DD-PBE0 on HSE06 geometries run on monoclinic ZrO2 (P21/c), Se on O's site, charge -1, spin 1/2, on the O site with 3 Zr at a mean 2.09 Å, about C1 symmetry, nucleus: Zr with 6 O at 2.14 to 2.27 Å and 1 Se at 2.49 Å, with the most spin (remark: hardly checked against measurements for such a metal; the orbital term is left out, and may be large; the isotropic part lacks core polarization) finished: axial ⁹¹Zr hyperfine coupling b (A∥ = a + 2b) = 10.0 MHz
DD-PBE0 on HSE06 geometries run on HfZrO4 (Pc), Mg on Hf's site next to Ti on Hf's site, polar orthorhombic phase, Hf and Zr in alternate (001) planes, charge -1, spin 1/2, about C1 symmetry, nucleus: Zr with 7 O at 2.03 to 2.29 Å, 2.29 Å from the atom with the most spin (remark: this charge is never the stable one; the isotropic part lacks core polarization) finished: axial ⁹¹Zr hyperfine coupling b (A∥ = a + 2b) = -0.20 MHz